Computed values

According to DFT-r2SCAN, a neutral native Si interstitial in ordered Sn0.25Ge0.375Si0.375 (space group #6) (supercell of 32 atoms) has a density of states within about 0.4 eV of the Fermi level of 0.084 states/eV per atom.